Calculations on Mg4NiZn (I4/mcm) with r²SCAN yield an interband ε2 (3 eV) of 7.9 and an interband ε2 (5 eV) of 2.1.
Calculations on C8H10O4 (P-1) with HSE yield a calculated least direct gap of 3.41 eV and a calculated band gap with spin-orbit coupling of 3.41 eV.